Computed values

Zn2Ni2SbAs (space group P4mm, no. 99), neutral Zn vacancy, 24-atom cell, μi = μi(pure element) by MACE-MPA-0 (machine-learned potential) => E_f 0.58 eV
MnO (space group R-3m, no. 166), neutral Mn vacancy, Mn-rich limit, 28-atom supercell by PBE => E_f 0.11 eV
Pb2Ag5O6 (space group P-31m, no. 162), neutral Pb-on-Ag antisite (3-fold site), 26-atom cell, μi = μi(pure element) by r2SCAN => E_f -0.44 eV
NbZrCN (space group P4/mmm, no. 123), neutral Zr vacancy, (001) biaxial strain ε = +3.6% (indexed on the ordered crystal's axes), 32 atoms per cell, elemental reference states by PBEsol => E_f 4.84 eV
GaAl4As5 (space group Cm), neutral Al interstitial, 30-atom cell, from the pure elements by PBE+D3 (remark: doubtful: it includes the strain energy of another functional's geometry) => E_f 3.13 eV
Al3Ga2ScN6 (space group C2/m, no. 12), neutral Sc-on-Ga antisite, 36-atom cell, μi = μi(pure element) by PBEsol (remark: doubtful: it includes the strain energy of another functional's geometry) => E_f -3.63 eV
Ti2ZrBa3O9 (space group Cmm2, no. 35), neutral O vacancy (next to 1 Ti and 1 Zr), 30-atom cell, μi = μi(pure element) by PBE (remark: doubtful: it includes the strain energy of another functional's geometry) => E_f 5.85 eV
IrO2 (space group P42/mnm, no. 136), neutral B at an interstitial site, Ir-rich limit, 24-atom supercell by PET-OMat-S (machine-learned potential) => E_f -0.03 eV